At the HSE06-D3(BJ)//r2SCAN+rVV10 level, the ligand transfer O* + SOCl2 → O-SOCl* + Cl*, which hands Cl to a top Hf atom (originally bonded to 6 O) on clean (-111)-oriented slab of monoclinic HfO2 (1.31 nm² cell) (remark: not checked against measurements; a higher saddle may lie on the way; the ligand ends on another atom; the saddle covers only a later part of the step; the saddle covers only part of the step) shows an activation energy of the reverse reaction of 2.06 eV.
According to HSE06 hybrid DFT, missing O atom near the interface of a HfSiO4 film on Si(001) (0.4 Å into the amorphous HfSiO4 from interface 1, the upper (001) face of Si against HfSiO4, total charge +1, reaction: H in the O vacancy → the vacancy + H on a nearby anion) (remark: one path at one site in one model; the products have a lower arrangement; not checked against measurements) has a reverse reaction barrier of 0.41 eV and a ΔE_rxn of 1.48 eV.